Compound	Symmetry	System	Theory	Remark	Smallest-magnitude principal value of the ²⁹Si hyperfine tensor [MHz]	Intermediate-magnitude principal value of the ²⁹Si hyperfine tensor [MHz]	Silicon-29 hyperfine interaction along the principal axis of strongest coupling [MHz]
silicon	-	complex of a substitutional Se dopant and Cl at an interstitial site, charge 0, spin 1/2, about Cs symmetry, nucleus: Si with 1 Cl at 2.06 Å and 3 Si at 2.32 to 2.33 Å, 4.76 Å from the atom with the most spin	HSE	probably depends on the cell's size; sensitive to the k-mesh; the isotropic part lacks core polarization	-16.7	-17.1	-20.3
α-quartz silicon dioxide	P3$_2$21, trigonal	K at an interstitial site, charge 0, spin 1/2, about C1 symmetry, nucleus: Si with 4 O at 1.68 to 1.75 Å, with the most spin	HSE	this charge is never the stable one; the isotropic part lacks core polarization	-1119	-1128	-1254
3C-silicon carbide	F$\bar{4}$3m, cubic	Au substituting for Si, 3C polytype, charge +1, spin 1, about C1 symmetry, nucleus: Si with 4 C at 1.87 to 1.88 Å, 1.87 Å from the atom with the most spin	HSE	the ground state is unsure; the isotropic part lacks core polarization	10.2	10.3	10.7
β-silicon nitride	P6$_3$/m, hexagonal	complex of C substituting for Si and Ge substituting for Si, charge -1, spin 1/2, about C1 symmetry, nucleus: Si with 4 N at 1.72 to 1.74 Å, 2.49 Å from the atom with the most spin	HSE	the isotropic part lacks core polarization	-56.6	-57.0	-67.0